First-principles data

ZrMo2B4 (100) surface (Immm), film 7.8 angstroms in thickness by HSE06 hybrid DFT -> calculated E_gap 0.00 eV